According to HSE, Ta6Cr2FeCo3 in Immm, no. 71 has a ΔEf of -0.04 eV per atom.
At the GGA-PBEsol level, VZnAl2 in I-4m2, no. 119 (remark: without LO-TO splitting) shows a highest optical phonon frequency at Γ of 368 1/cm.
According to AM05, Sb6O8S in R-3 has a directionally averaged hole effective mass (harmonic mean) of 1.040 m₀.
At the B1WC level, LiLaS2 in I41/amd, no. 141 shows a calculated Eg^dir of 3.259 eV.
At the PET-MAD-S 1.6+D3(BJ) (machine-learned potential) level, MgZnTe2 in I-42d, no. 122 shows a lattice thermal conductivity (κxx + κyy + κzz)/3 at 300 K of 14.02 W/m·K, a κ_lat ⊥ c at 300 K of 14.02 W/m·K, a lattice contribution to the c-axis thermal conductivity at 300 K of 14.01 W/m·K and a lattice thermal conductivity (κxx + κyy + κzz)/3 at 300 K with one isotope per element of 14.59 W/m·K.
According to AK13, AgCuIn2Se2S2 in P1, no. 1 has a directionally averaged hole effective mass (harmonic mean) of 0.543 m₀.
According to r²SCAN, RhCu2Ga in P4/mmm, no. 123 ([110] axis strained uniaxially by +1%) has a unit cell dimension a of 3.614 Å, a c-axis lattice parameter of 3.891 Å, a ρ_calc of 9.794 g/cm³, a mean NN distance of 2.541 Å, a shortest Cu nearest-neighbour distance of 2.541 Å and a d_max from Cu to its first coordination shell of 2.655 Å.
According to GGA-PBEsol, wolframite InTaO4 in P2/c (-1% biaxial strain in the (001) plane) has a lowest zone-center optical phonon frequency (negative if imaginary) of 106.0 1/cm.
According to SCAN+rVV10, MgLu3O in Pm-3m (+2% biaxial strain in the (111) plane) has a V/N of 20.7 A^3/atom.
At the r²SCAN level, Ti2N2O in Cmc21, no. 36 shows a V/N of 16.4 A^3/atom.
According to SCAN+rVV10, Be4Te3Se in Amm2, no. 38 (under biaxial strain of +3% in the (010) plane) has a calculated band gap of 1.81 eV.
According to PET-OMat-S (machine-learned potential), Li3CeBi2 in P-3m1, no. 164 (under biaxial strain of +0.75% in the (10-10) plane) has a lowest zone-center optical phonon frequency (negative if imaginary) of 60.39 1/cm.